Crystal & System & Functional & Remark & Isotropic ¹⁷O hyperfine coupling [MHz] & Principal ¹⁷O hyperfine value (smallest in size) [MHz] & Principal ¹⁷O hyperfine value (middle in size) [MHz] & Principal ¹⁷O hyperfine value (largest in size) [MHz] \\
\hline
amorphous Ga-Zn-O with Ga:Zn = 1:2 & O atom (neighbours Ga at 1.83 Å (which has 4 O), Ga at 1.87 Å (3 O), Zn at 2.07 Å (5 O); 3.2 Å from the defect) at an O vacancy (charge +1; the missing O was bonded to 2 Ga and 2 Zn; nearest metals Zn at 1.7 Å, Ga at 1.8 Å, Ga at 2.2 Å, Zn at 2.9 Å and Ga at 3.6 Å) & HSE06 on r2SCAN geometries & not checked against measurements; a learned potential made the glass; this form is never the stable one in HSE06 & -38.3 & -24.7 & -25.4 & -64.9 \\
amorphous InGaZnO4 of low density (4.75 g/cm³) & O atom (neighbours Ga at 1.91 Å (which has 3 O), Zn at 2.12 Å (4 O), In at 2.21 Å (4 O), In at 2.27 Å (5 O); 2.45 Å from the defect) at an O vacancy (charge +1; the missing O was bonded to 2 In and 1 Ga; nearest metals Ga at 1.7 Å, In at 2.0 Å, In at 2.3 Å, Ga at 3.3 Å and Zn at 3.8 Å) & HSE06 on r2SCAN geometries & not checked against measurements; a learned potential made the glass; this form is never the stable one in HSE06 & -85.0 & -73.0 & -73.0 & -111 \\
In$_{2}$O$_{3}$ in the amorphous state & O atom (neighbours In at 2.14 Å (which has 5 O), In at 2.14 Å (5 O), In at 2.22 Å (5 O); 2.38 Å from the defect) at an O vacancy (charge +1; the missing O was bonded to 4 In; nearest metals In at 1.9 Å, In at 2.2 Å, In at 2.2 Å, In at 2.7 Å and In at 4.0 Å) & HSE06 on r2SCAN geometries & not checked against measurements; a learned potential made the glass; it may ionize in a larger cell; this form is never the stable one in HSE06 & -29.3 & -20.9 & -21.4 & -45.6 \\
amorphous In-Zn-O with In:Zn = 1:3 & O atom (neighbours Zn at 1.98 Å (which has 4 O), Zn at 2.06 Å (5 O), Zn at 2.08 Å (4 O), In at 2.36 Å (4 O); 2.64 Å from the defect) at an O vacancy (charge +1; the missing O was bonded to 1 In and 3 Zn; nearest metals In at 1.9 Å, Zn at 2.0 Å, Zn at 2.1 Å, Zn at 2.3 Å and Zn at 3.4 Å) & LAK on r2SCAN geometries & not checked against measurements; a learned potential made the glass; it may ionize in a larger cell; this form is never the stable one in HSE06 & -61.7 & -50.3 & -50.4 & -84.3 \\
amorphous InGaZnO_x (In/Ga/Zn molar ratio 1/1/2) & O atom (neighbours Zn at 1.99 Å (which has 4 O), Ga at 2.00 Å (4 O), Zn at 2.09 Å (4 O), In at 2.17 Å (4 O); 2.26 Å from the defect) at an O vacancy (charge +1; the missing O was bonded to 2 In and 1 Ga; nearest metals Ga at 1.8 Å, In at 2.2 Å, In at 2.2 Å, Ga at 3.3 Å and Ga at 3.5 Å) & r2SCAN meta-GGA & not checked against measurements; a learned potential made the glass; it may ionize in a larger cell; this form is never the stable one in HSE06 & -87.0 & -77.0 & -78.0 & -106 \\
Ga$_{2}$O$_{3}$ in the amorphous state & O atom (neighbours Ga at 1.84 Å (which has 3 O), Ga at 1.88 Å (5 O), Ga at 1.98 Å (3 O); 2.39 Å from the defect) at an O vacancy holding one H (charge 0; as H on metal; the missing O was bonded to 3 Ga; nearest metals Ga at 2.2 Å, Ga at 2.4 Å, Ga at 2.6 Å, Ga at 3.1 Å and Ga at 3.3 Å) & LAK on r2SCAN geometries & not checked against measurements; a learned potential made the glass; this form is never the stable one in HSE06 & -89.0 & -79.0 & -79.0 & -109 \\
amorphous InGaZnO_x (In/Ga/Zn molar ratio 1/3/2) & O atom (neighbours Ga at 1.84 Å (which has 4 O), Ga at 1.88 Å (3 O), Zn at 2.00 Å (4 O); 2.92 Å from the defect) at an O vacancy (charge +1; the missing O was bonded to 2 Ga and 2 Zn; nearest metals Zn at 1.6 Å, Ga at 1.8 Å, Ga at 2.3 Å, Zn at 2.4 Å and Ga at 3.4 Å) & LAK on r2SCAN geometries & not checked against measurements; a learned potential made the glass; this form is never the stable one in HSE06 & -58.8 & -48.1 & -48.2 & -80.2 \\
amorphous InGaZnO_x (In/Ga/Zn molar ratio 1/3/6) & O atom (neighbours Ga at 1.82 Å (which has 4 O), Zn at 2.00 Å (5 O), In at 2.19 Å (5 O); 2.64 Å from the defect) at an O vacancy (charge +1; the missing O was bonded to 1 Ga and 2 Zn; nearest metals Zn at 1.7 Å, Ga at 1.7 Å, Zn at 2.3 Å, Zn at 2.6 Å and Ga at 3.3 Å) & r2SCAN meta-GGA & not checked against measurements; a learned potential made the glass; this form is never the stable one in HSE06 & -29.9 & -20.2 & -20.3 & -49.3 \\